DFT-PBEsol gives substitutional Mg on the Ni site (MgNi) in NiAl2O4 spinel (1/4 substitution) a cell parameter a of 8.079 Å, an average distance from the dopant site to its 4 nearest neighbors of 1.946 Å and a relative change in volume per atom of 0.371 %.

DFT-r2SCAN gives substitutional Si on the P site (SiP) (next to 4 Al) in In2Al5P3As4 (space group R3m) (1/9 substitution) a cell parameter a of 4.055 Å, a unit-cell parameter c of 69.25 Å, an average distance from the dopant site to its 4 nearest neighbors of 2.469 Å and a relative change in volume per atom of 0.652 %.

DFT-r2SCAN gives La2PtAl (space group R3m) a cell parameter a of 4.575 Å and a unit-cell parameter c of 16.87 Å.

DFT-r2SCAN gives substitutional Au on the Cu site (AuCu) in ScCoCuSn (space group F-43m) (1/8 substitution) a cell parameter a of 6.281 Å, an average distance from the dopant site to its 8 nearest neighbors of 2.792 Å and a relative change in volume per atom of 1.377 %.

DFT-r2SCAN gives Ca2RhPd (space group Fm-3m) a cell parameter a of 6.895 Å.

DFT-r2SCAN predicts that substitutional Cu on the Ni site (CuNi) in hexagonal Ni3N (1/18 substitution) has a cell parameter a of 4.587 Å, a unit-cell parameter c of 4.241 Å, an average distance from the dopant site to its 2 nearest neighbors of 2.014 Å and a relative change in volume per atom of 0.703 %.

DFT-r2SCAN predicts that In3Au2Sb5 (space group C2/m) has a cell parameter a of 14.02 Å, a b-axis length of 4.151 Å, a unit-cell parameter c of 10.38 Å, a crystal density of 8.556 g/cm^3, an average nearest-neighbor distance of 2.878 Å and an angle β between the conventional lattice vectors a and c of 120.0 °.

DFT-r2SCAN predicts that substitutional Rh on the Co site (RhCo) in Co3Si (space group P63/mmc) (1/18 substitution) has a cell parameter a of 4.922 Å, a unit-cell parameter c of 3.932 Å, an average distance from the dopant site to its 12 nearest neighbors of 2.491 Å and a relative change in volume per atom of 1.958 %.